{"formula": "HfAuCuIn", "sg": "F-43m", "case": "with the lattice vectors of HfPdCuIn", "xc": "WC", "D(E) averaged from about 0.2 eV below to about 0.2 eV above E_F [states/eV per atom]": 0.328}
{"formula": "Ti4SnC2Se", "sg": "P-6m2", "xc": "optB86b-vdW", "D(E) averaged from about 0.2 eV below to about 0.2 eV above E_F [states/eV per atom]": 0.461}
{"formula": "Sc4SnSiS2", "sg": "I-4m2", "xc": "PBEsol", "D(E) averaged from about 0.2 eV below to about 0.2 eV above E_F [states/eV per atom]": 0.257}
{"formula": "GaAlNBi", "sg": "P3m1", "xc": "LAK", "D(E) averaged from about 0.2 eV below to about 0.2 eV above E_F [states/eV per atom]": 0.247}
{"formula": "Ca2Ir3As4", "sg": "P4mm", "case": "-0.75% strain applied along the [001] axis", "xc": "r2SCAN", "remark": "doubtful", "D(E) averaged from about 0.2 eV below to about 0.2 eV above E_F [states/eV per atom]": 0.357}
{"formula": "Y6CoBiSb", "sg": "P-6", "case": "(10-10) plane strained biaxially by +3%, remaining dimensions unchanged", "xc": "PBEsol", "remark": "doubtful: the average over energy may be far from the value at the Fermi level itself, and can even change the other way", "D(E) averaged from about 0.2 eV below to about 0.2 eV above E_F [states/eV per atom]": 1.321}
{"formula": "Ta2SiSeTe", "sg": "P3m1", "case": "+2% strain applied along the [1-100] axis", "xc": "r2SCAN+D3(BJ)", "D(E) averaged from about 0.2 eV below to about 0.2 eV above E_F [states/eV per atom]": 0.264, "elastic strain energy [meV/atom]": 3.570, "axial stress under uniaxial loading (tensile positive) [GPa]": 2.677}
{"formula": "CuFeSb", "sg": "P4/nmm", "xc": "r2SCAN", "D(E) averaged from about 0.2 eV below to about 0.2 eV above E_F [states/eV per atom]": 0.380, "spin polarisation of the electronic states near the Fermi level [%]": -22.86, "isotropic shear modulus μ (Hill approximation) [GPa]": 45.33, "Young's modulus (Voigt–Reuss–Hill average) [GPa]": 119.0, "stiffness matrix element C11 [GPa]": 151.4, "stiffness matrix element C12 [GPa]": 99.58}
{"formula": "MoCo2Cu", "sg": "I4/mmm", "xc": "r2SCAN", "D(E) averaged from about 0.2 eV below to about 0.2 eV above E_F [states/eV per atom]": 0.580, "mean Fermi speed [10⁵ m/s]": 3.767}
{"formula": "ZnGa3", "sg": "P4/mmm", "xc": "r2SCAN+D3(BJ)", "D(E) averaged from about 0.2 eV below to about 0.2 eV above E_F [states/eV per atom]": 0.368, "mean Fermi speed [10⁵ m/s]": 12.77}
{"formula": "Hf2PtS4Te2", "sg": "P3m1", "case": "with the lattice vectors of Hf2ZrS4Te2", "xc": "r2SCAN+D3(BJ)", "D(E) averaged from about 0.2 eV below to about 0.2 eV above E_F [states/eV per atom]": 0.134}
{"formula": "FePdNi6", "sg": "P4/mmm", "xc": "PBEsol+SOC", "D(E) averaged from about 0.2 eV below to about 0.2 eV above E_F [states/eV per atom]": 1.242, "maximum local spin moment [μ_B]": 2.796, "maximum absolute local orbital moment [μ_B]": 0.049}
{"formula": "HfAlGe", "sg": "Cmcm", "xc": "LDA (VWN)", "D(E) averaged from about 0.2 eV below to about 0.2 eV above E_F [states/eV per atom]": 0.432}
{"formula": "In5PSb4", "sg": "Cmmm", "case": "at 3 GPa", "xc": "HSE06", "D(E) averaged from about 0.2 eV below to about 0.2 eV above E_F [states/eV per atom]": 0.369}
{"formula": "MnCoPt6Ni", "sg": "Fmm2", "xc": "PBEsol", "D(E) averaged from about 0.2 eV below to about 0.2 eV above E_F [states/eV per atom]": 1.179, "spin polarisation of the electronic states near the Fermi level [%]": -12.52, "maximum local spin moment [μ_B]": 3.225}
{"formula": "W3Mo3Ni2", "sg": "P4mm", "xc": "r2SCAN+rVV10", "D(E) averaged from about 0.2 eV below to about 0.2 eV above E_F [states/eV per atom]": 0.757}